| compound | functional | remark | reaction enthalpy at 298 K [eV] |
|---|---|---|---|
| reaction MoCl5(g) + 5/2 HCHO(g) → Mo(s) + 5/2 CO(g) + 5 HCl(g), per Mo atom deposited | ωB97M(2) with measured sublimation enthalpies | the same calculation in ωB97M-V missed its lab check | -0.66 |
| reaction Ru(MeCp)2(g) + 24 N2O(g) → Ru(s) + 12 CO2(g) + 7 H2(g) + 24 N2(g) | ωB97M(2) with measured sublimation enthalpies | the same calculation in ωB97M-V missed its lab check | -70.46 |
| reaction RhCl(PF3)2(g) + 2 O3(g) → Rh(s) + 2 POF3(g) + 1/2 Cl2(g) + 2 O2(g) | ωB97M-V with measured sublimation enthalpies | this method missed its lab check | -9.24 |